Computed values

According to r²SCAN+rVV10, amorphous Si:H (11 at.% H, 2.354 g/cc) (remark: a learned potential made the glass) has a modulus of elasticity in tension of 109.437 GPa, an average bond distance of 2.338 Å, an E_form of 0.266 eV per atom and a calculated pressure of 3.296 GPa. According to r²SCAN+rVV10, amorphous Si0.409C0.591:H (34 at.% H, 1.795 g/cc) (remark: a learned potential made the glass) has a modulus of elasticity in tension of 92.811 GPa, an average bond distance of 1.883 Å, an E_form of 0.053 eV per atom and a calculated pressure of -3.476 GPa. At the r²SCAN+rVV10 level, amorphous Si0.228B0.494N0.278:H (21 at.% H, 2.018 g/cc) (remark: a learned potential made the glass) shows a modulus of elasticity in tension of 118.063 GPa, an average coordination number Z of 3.973, an average bond distance of 1.764 Å, an E_form of -0.366 eV per atom and a calculated pressure of 0.133 GPa. According to r²SCAN+rVV10, amorphous C:H (19 at.% H, 2.910 g/cc) (remark: a learned potential made the glass) has a modulus of elasticity in tension of 607.965 GPa, an average coordination number Z of 3.716, an average bond distance of 1.506 Å, an E_form of 0.422 eV per atom and a calculated pressure of 22.730 GPa.